Calculated properties

r2SCAN with HSE06 band edges run on rhombohedral barium titanate (space group No. 160), Ge_Ba, in the growth that favours it most, with chemical potentials relative to the elements of 0 eV for Ge and -4.09 eV for Ba (remark: not checked against measurements) finished: defect formation energy at the valence band maximum (q = +2) = -2.23 eV, defect formation energy at the valence band maximum (q = +1) = -0.35 eV, defect formation energy at the valence band maximum (q = 0) = 1.21 eV, formation energy for EF in the middle of the band gap = 1.21 eV
r2SCAN + harmonic transition-state theory run on cubic platinum (space group No. 225), migration of the B interstitial, under 1 bar each of B2H6 and H2, as if the solution stayed dilute and no compound formed (remark: this method missed its lab check on diffusivities; run without spin, though r2SCAN would give the crystal moments; beyond the dilute limit, so only a formal value) finished: log₁₀ of the permeability Φ (atoms m⁻¹ s⁻¹) at 100 °C = 17.0, log₁₀ of the permeability Φ (atoms m⁻¹ s⁻¹) at 400 °C = 21.8, log₁₀ of the permeability Φ (atoms m⁻¹ s⁻¹) at 800 °C = 24.2
r2SCAN+rVV10 run on SiH4 adsorbed on Br-terminated Si(100)-(2×1) with one Br per dimer atom, coverage 0.85 per nm², intact (remark: not checked against measurements) finished: adsorbate binding energy Eb (more negative = stronger binding) = -0.15 eV
rev-vdW-DF2 run on bond scission of adsorbed CH3NC(CH3)NCH that gives CH3NC(CH3)NC* and H* on iridium (111) finished: stretched C-H bond length in the TS geometry (bond breaking) = 1.32 Å, magnitude of the imaginary vibrational wavenumber at the saddle point, slab kept rigid = 202 cm^-1, q_Bader(ads) at the TS = -0.38 e, zero-point energy correction to the forward activation energy = -0.13 eV
r2SCAN+rVV10 run on m-phase Hf0.5Zr0.5O2 (P21/c) containing indium at 3.12% and tantalum at 3.12% of all cations, stress-free, one quasi-random Hf15Zr15InTaO64 cell finished: effective coordination number of tantalum = 6.6, average bond distance of Ta to its bonded neighbors = 2.044 Å, effective coordination number of oxygen = 3.4, average bond distance of O to its bonded neighbors = 2.132 Å
HISS run on As dangling bond, one As, one Ga and one In backbond, near the Al2O3/In0.5Ga0.5As(001) interface with As-terminated In0.5Ga0.5As, 1.4 Å into the In0.5Ga0.5As from interface 2, the lower As-terminated (001) face of In0.5Ga0.5As against Al2O3, total charge 0, reaction: among the atoms of As• + HF, a step that breaks As-H and forms As-H (remark: one path at one site in one model; a more direct path may be much lower; the dangling bond's spin starts on another atom; more than one step, with one saddle converged; the products have a lower arrangement; not checked against measurements) finished: ETS − EFS = 2.46 eV
B2GP-PLYP-D3(BJ)//ωB97X-D3(BJ) run on gaseous SiF(OH), name: fluoro(hydroxo)silicon (remark: not checked against measurements; more diffuse functions might bind the anion more; the ion is at best metastable) finished: adiabatic electron affinity (EA_a) = -0.09 eV, first VDE of the corresponding monoanion = 0.14 eV
transition-state theory on r2SCAN+rVV10 run on OH-terminated α-Al2O3(0001) with a bridging-OH coverage of 15.3 per nm², reaction O-H* + Mo(NtBu)2(NMe2)2 → O-Mo(NtBu)2(NMe2)* + HNMe2 (first ligand exchange), 1.37 nm² cell (remark: this method missed its lab check on barriers) finished: log10 k_ads→TS (k in s⁻¹) at 100 °C = 2.5, log10 k_ads→TS (k in s⁻¹) at 200 °C = 4.4, log10 k_ads→TS (k in s⁻¹) at 300 °C = 5.6, log10 k_ads→TS (k in s⁻¹) at 400 °C = 6.4
RPBE run on Rh3Ge surface alloy on Rh(111), confined to the top layer (remark: the added element's arrangement is assumed) finished: WF = 4.73 eV
DD-PBE0 on HSE06 geometries run on 4H-silicon carbide (space group No. 186), Cu_Si, 4H polytype, charge -2, spin 1/2, on the hexagonal site of Si, about Cs symmetry, nucleus: C with 4 Si at 1.88 to 1.91 Å, 4.75 Å from the atom with the most spin, mean of 2 alike finished: ¹³C Fermi contact term a = 9.12 MHz, b(¹³C) (where A∥ = a + 2b) = 4.29 MHz, ∫(ρ↑ − ρ↓) dV over the atom's Voronoi cell = 0.036 electrons
rev-vdW-DF2 run on conversion of star-type C4* to CCC* by loss of C* on the (0001) face of Ru, star-C4: three bare carbon atoms around a fourth (remark: this method missed its lab check) finished: energy barrier for the surface reaction from the adsorbed initial state = 0.69 eV
ωB97M-V//ωB97X-D3(BJ) run on the gas-phase dissociative ionization e⁻ + Sc(SiH3)Cl2 → ScCl2⁺ + SiH3 + 2 e⁻ (remark: not checked against measurements) finished: 0 K thermochemical limit for the reaction = 9.52 eV